[the bands' velocities (r2SCAN, with PBEsol's spin-orbit correction)] Sn4SbTe7 (P-3m1, #164): r2SCAN plasma frequency = 2.24 eV